Task: estimate the scalar-relativistic LDA result for the Tc–Au pair (neutral atoms, isolated) (lowest electronic state found, relative to the separated-atom limit) (remark: not checked against measurements).
Answer: V(r = 1.5 Å) 23.81 eV, V(r = 1.6 Å) 14.25 eV, V(r = 1.8 Å) 3.579 eV, V(r = 2 Å) -0.853 eV and V(r = 2.2 Å) -2.687 eV

Task: estimate the PBEsol + Boltzmann transport with a constant mean free path result for Li2AgIn [F-43m] (r2SCAN-relaxed structure) (remark: not checked against measurements).
Answer: transverse orbital magnetoresistance Δρ/ρ at Bλ = 100 T nm (averaged over three axes) 0.46 %, transverse orbital magnetoresistance Δρ/ρ at Bλ = 1000 T nm (averaged over three axes) 18 %, orbital LMR at B × MFP = 100 T nm (mean of three axes) 0.31 % and orbital LMR at B × MFP = 1000 T nm (mean of three axes) 9.6 %

Task: estimate the transition-state theory on CCSD(T)//PBE0-D3(BJ) result for the gas-phase reaction AlMeCl2 + H2O → AlCl2(OH) + CH4 (remark: not checked against measurements; the reactants first form a complex; the barrier from the reactants' complex may be much higher).
Answer: log10 of the rate per molecule in s⁻¹ at a co-reactant partial pressure of 100 Pa and 200 °C 2.9, log10 of the rate per molecule in s⁻¹ at a co-reactant partial pressure of 100 Pa and 300 °C 2.8 and log10 of the rate per molecule in s⁻¹ at a co-reactant partial pressure of 100 Pa and 400 °C 2.8

Task: estimate the DD-RSH-CAM result for Ru_{Zr} in polar orthorhombic zirconium(IV) oxide.
Answer: lowest stable net charge -4 e

Q: What does r2SCAN+rVV10 give for a free-standing (110) slab of monoclinic (P21/c) HfO2 with 3 cation layers (bare surfaces) (remark: not checked against measurements; it may have no barrier to the lower form; only metastable)?
A: The surface stress σ_s parallel to the 5.25 Å side of the cell (+ tensile, − compressive) is -0.26 N/m, the transverse surface stress (90° to the 5.25 Å cell axis, tensile > 0) is 4.71 N/m and the absolute in-plane shear surface stress parallel to the 5.25 Å cell edge is 0.23 N/m.

Task: estimate the transition-state theory on HSE06-D3(BJ)//r2SCAN+rVV10 result for the reaction N-H* + MoOCl4 → N-MoOCl3* + HCl on AlN(0001) surface terminated by NH2 on three quarters of the top Al and by NH3 on the remaining quarter (1.00 nm² periodic slab, gas held at 10 Pa) (remark: not checked against measurements; other bonds change too; the adsorbed by-product has given its proton to another atom; the polar slab has an unscreened field).
Answer: Arrhenius activation energy of the gaseous product's desorption step, 250 °C 0.45 eV and lg(k_des/s⁻¹) for gaseous product desorption, T = 250 °C 12.1

Task: estimate the rev-vdW-DF2 result for CH3CH2O/Mo(110) (remark: this method missed its lab check).
Answer: energy of formation from CH4(g), H2O(g) and H2(g) -0.16 eV

Q: What does r2SCAN + Boltzmann transport with a constant mean free path give for BaNi2Al9 [P6/mmm] (r2SCAN-relaxed structure) (remark: this method missed its lab check; a component's sign depends on the scattering that is assumed; the bands' parts of the mean Hall coefficient nearly cancel, so unequal scattering could change even its sign)?
A: The ordinary low-field Hall coefficient R_H for B ∥ a at 295 K (negative for electrons) is -1.16 ×10⁻¹⁰ m³/C, the weak-field ordinary Hall constant at 295 K for a c-axis field (positive if hole-like) is 2.77 ×10⁻¹⁰ m³/C and the low-field ordinary Hall constant at 295 K, averaged over field directions (positive if hole-like) is 0.153 ×10⁻¹⁰ m³/C.

Task: estimate the r2SCAN ΔSCF on r2SCAN+rVV10 geometries result for a C atom (bonded to 3 H and P; one of 3 alike) of intact adsorbed PMe3 on adsorbate-free Cu(111) (surface coverage 1.14 nm⁻²) (remark: not checked against measurements).
Answer: initial-state part of the C 1s shift (relative to C bonded to 3 H and P in gaseous PMe3, after adding the adsorbate-free surface's work function) 1.57 eV

Q: What does DD-PBE0 on HSE06 geometries give for Cu on Ga's site in wurtzite GaN [P63mc] (charge -1, spin 1/2, about Cs symmetry, nucleus: Ga with 4 N at 1.92 to 1.97 Å, 3.14 Å from the atom with the most spin, mean of 2 alike)?
A: The C_Q(⁶⁹Ga) is -9.22 MHz and the atomic spin population (Voronoi partitioning) is 0.001 electrons.

Task: estimate the ωB97M-V//ωB97X-D3(BJ) result for the gas-phase dissociative electron attachment e⁻ + SiH2Et → SiHEt⁻ + H (remark: not checked against measurements).
Answer: thermochemical reaction threshold ΔE(0 K) 2.08 eV

Task: estimate the DFT (r2SCAN) result for an O atom (bonded to 3 In and 1 Zn; 3.11 Å from the defect) at an O vacancy holding two H (charge 0; as two H on metals; the missing O was bonded to 2 Ga and 1 Zn; nearest metals Ga at 1.9 Å, Zn at 2.1 Å, Ga at 2.2 Å, In at 3.4 Å and Ga at 3.7 Å) in a-InGaZnO4 (low density, 5.24 g/cc) (remark: such values missed their lab check; a learned potential made the glass).
Answer: NQCC C_Q for ¹⁷O 3.62 MHz and quadrupolar asymmetry 0.74

Task: estimate the DFT (r2SCAN) result for Cu substituting for Sc at the Σ5 (310)[001] symmetric tilt grain boundary in L12 Al3Sc (substituting for Sc 1.3 Å from the boundary plane, one solute atom per 1.06 nm²) (remark: not checked against measurements).
Answer: energy change on moving the solute from a substitutional site in bulk Al3Sc to the segregation site -0.79 eV

Task: estimate the RPBE result for a single Ir adatom at a B step (with a triangular microfacet), with In in every second site of its edge, of Ir(111) (remark: the same calculation in r2SCAN+rVV10 missed its lab check on barriers; the adatom is metastable, as it's lower once it enters or rearranges the surface; the added element's arrangement is assumed).
Answer: activation energy for adatom hopping on the upper terrace 0.361 eV, E_d for hopping along the lower side of the step edge 0.725 eV, energy barrier for an adatom at the upper step edge to hop down to the lower terrace 0.870 eV, ES barrier for descent by hopping, E_saddle(step) − E_saddle(terrace) 0.374 eV, step-descent barrier by exchange, from the upper step edge 0.332 eV and ΔE_ES for the exchange mechanism, E_TS(descent) − E_TS(terrace) -0.164 eV

Task: estimate the CCSD(T)//ωB97X-D3(BJ) result for the gas-phase dissociative electron attachment e⁻ + MoF4Cl → MoF3Cl + F⁻ (remark: not checked against measurements; some of this molecule's thresholds have a large triples correction).
Answer: thermochemical reaction threshold ΔE(0 K) 0.54 eV

Task: estimate the DFT (r2SCAN) result for Be-substituted polar orthorhombic HfO2 with Be on 6.25% of cation sites and 3.12% of the O sites vacant to compensate it (zero stress, single Hf30Be2O62 SQS cell, homogeneous polarization switching with polar and spacer layers interchanged) (remark: the same calculation in r2SCAN+rVV10 missed its lab check; another path to the same state is lower; real films switch at far lower fields).
Answer: intrinsic coercive field from the maximum slope of the switching path, forward 20.6 MV/cm and intrinsic coercive field from max. dE/dP along the path, backward switching 11.8 MV/cm

Task: estimate the HSE06 on r2SCAN geometries result for monoclinic β-Ga2O3 (C2/m) with 4.17% of the Ga atoms replaced by Ti (1.6×10²¹ cm⁻³) (periodic supercell, dopant charge state q = 0, site next to 6 O, undoped r2SCAN cell parameters, site point group m, SOC not included) (remark: this method missed its lab check; other states lie between the host-like edges).
Answer: theoretical change in the gap between the host-like VBM and CBM on doping 0.139 eV

Q: What does rev-vdW-DF2 give for the reaction Al(hfac)(CH3)2* → Al(hfac)(CH3)* + CH3* on Rh(111) (hfac: hexafluoroacetylacetonate) (remark: this method puts whole depositions too far uphill; a bond is so stretched that an adsorbate may be little more than its pieces)?
A: The energy change of the surface reaction, each species adsorbed on its own is -0.40 eV.

Task: estimate the DFT (r2SCAN) result for an O atom (bonded to 3 Ga; 2.78 Å from the defect) at interstitial H (charge -1; as a hydroxyl; nearest metals Ga at 2.4 Å, Ga at 2.5 Å, Zn at 2.5 Å, Ga at 2.7 Å and Ga at 2.9 Å) in Ga-Zn-O in the amorphous phase (Ga:Zn at. ratio 1:1) (remark: not checked against measurements; a learned potential made the glass; metals trap two of the electrons, and in HSE06 such forms are almost never as stable as charge +1; includes a lasting rearrangement of the glass; without the cell's charged background, about 0.2 eV higher per unit of positive charge; with the core hole its sign may differ).
Answer: initial-state contribution to the O 1s binding energy shift from the average over O atoms in the defect-free film -0.27 eV and initial-state O 1s core-level binding energy shift relative to the same atom in the defect-free structure 0.18 eV

Q: What does r2SCAN+rVV10//rev-vdW-DF2 give for Rh2Si(102) [Pnma] (outer planes as cut: Rh/Rh/Rh/Rh at depths of 0.0/0.1/0.3/0.7 Å, axes: 5.5 × 3.9 × 7.4 Å) (remark: not checked against measurements)?
A: The workfunction is 4.61 eV.

Task: estimate the scalar-relativistic Hartree-Fock result for an isolated pair of neutral Li and Ru atoms (lowest electronic state found, head-on collision, by centre-of-mass energy) (remark: not checked against measurements).
Answer: internuclear separation at closest approach for E = 1 eV 1.903 Å, internuclear separation at closest approach for E = 3 eV 1.586 Å, internuclear separation at closest approach for E = 10 eV 1.236 Å, internuclear separation at closest approach for E = 30 eV 0.966 Å, internuclear separation at closest approach for E = 100 eV 0.707 Å and internuclear separation at closest approach for E = 300 eV 0.500 Å

Q: What does DFT (r2SCAN) give for N at the coincidence interface of Ru(0001) with N-terminated TiN(111) (solute at its lowest-energy site, one per 1.01 nm², with TiN strained 0.3% and 0.3% to fit a 16:13 surface-cell match at 13.9° rotation) (remark: an idealized interface, with no sites tried inside the TiN)?
A: The minimum N-Ru distance from the solute is 1.93 Å, the q_Bader of the N solute is -0.88 e and the nitrogen solute atomic volume from Voronoi analysis is 12.5 Å3.

Task: estimate the PBEsol on rescaled r2SCAN geometries result for an unsupported nanowire of diameter 1.21 nm with its axis along [2-1-10], made of tungsten monocarbide (WC) [P-6m2] (32 atoms/cell, cell formula W16C16) (remark: functionals differ widely on its moments; its moments gain little, and may vanish with more k-points).
Answer: g(E_F), electronic density of states per atom at the Fermi level 0.531 states/(eV atom)

Q: What does rev-vdW-DF2 give for substitutional Cu at the Ir site 0.8 Å below the Si-terminated IrSi(011) surface (lattice parameters b < a < c) (remark: this method missed its lab check on pure metals)?
A: The substitutional energy of Cu at the Ir site (μ_Cu and μ_Ir from the pure solids) is 0.44 eV and the solute segregation energy (zero at the corresponding site 3.5 Å deep, negative where this site is more stable) is -0.22 eV.